Computed values

ωB97M-V/SMD//B3LYP-D4 gives the aqueous cleavage of the Si-O bond of Si(C(CH3)3)(CH3)2-OSiH3 (a cluster model of a silylated oxide or low-k film) by water (helped by H3PO4) (3 additional explicit water molecules, 1 M etchant, direct pathway without adduct formation) (remark: this method missed its lab check; the change with temperature is unreliable) an activation free energy at 80 °C (largest rise from the reactants or any earlier minimum) of 130.4 kJ mol⁻¹, a log10(k_Eyring/s⁻¹) per bond at 80 °C with 1 mol/L etchant of -6.4, an activation free energy at 160 °C (largest rise from the reactants or any earlier minimum) of 146.6 kJ mol⁻¹ and a log10(k_Eyring/s⁻¹) per bond at 160 °C with 1 mol/L etchant of -4.7.
LAK on r2SCAN geometries predicts that a Ga atom (bonded to 4 O; 3.80 Å from the defect) (the higher in coupling of 2 such) at an O vacancy with one H 3.9 Å away (charge -1; as H on metal; the missing O was bonded to 4 Zn; the metals nearest to the vacant site are Zn at 1.6 Å, Zn at 1.8 Å, Zn at 1.9 Å, Zn at 2.1 Å and Zn at 2.9 Å) in a-Ga-Zn-O (cation ratio Ga:Zn = 1:2) (remark: such values missed their lab check; a learned potential made the glass; it may ionize in a larger cell; metals trap two of the electrons, and in HSE06 such forms are almost never as stable as charge +1) has a C_Q (e²qQ/h) of ⁷¹Ga of 13.6 MHz.